crystal & symmetry & functional & remark & energy relative to the P1 order [meV/atom] \\
\hline
SrAg2GeS3Se & P2 & PBEsol+D3 & doubtful: it includes the strain energy of another functional's geometry & 0.781 \\